First-principles data

Q: What does r2SCAN give for an Ag_{Cd} center in tetragonal copper cadmium germanium selenide (1 out of 5) (remark: doubtful)?
A: The substitution energy E_sub is 1.01 eV.

Q: What does PBEsol give for Ag substituting for Pt (site 1 of 2) in FePt3 [P4/mmm] (1 in 24)?
A: The substitution energy E_sub is 0.80 eV.